First-principles data

Calculations on Al2V2O7 (C2/c) with PBEsol yield a net magnetic moment of 0.2 μB/atom.

Calculations on a zinc atom occupying a palladium lattice site (Zn_Pd) (site 1 of 5) in Pd12Hf3Mg (P4/mmm) (1 in 24) with PBEsol (remark: doubtful) yield a density of states within about 0.4 eV of the Fermi level of 0.154 states/eV per atom.